DFT results

Task: estimate the EAM (force field) result for Co₂PdNi₂ (R-3m) (under 5 GPa pressure).
Answer: volume 11.6 Å³/atom

Task: estimate the PBE result for Ge₅Si₇ (P3m1).
Answer: lowest optical phonon at the zone centre (negative if imaginary) 48.18 cm⁻¹